At the r2SCAN meta-GGA level, Cr5C2Se (Cmmm) shows a volume of 13.1 Å³/atom.